DFT results

According to DFT-HSE06, the yttrium–strontium complex (Y_Hf–Sr_Hf) in monoclinic HfO2 (remark: the host may rearrange around Sr_Hf–Y_Hf(0); the host may rearrange around Sr_Hf(0)) has an association energy for neutral pair from neutral constituents (positive = bound) of 0.64 eV.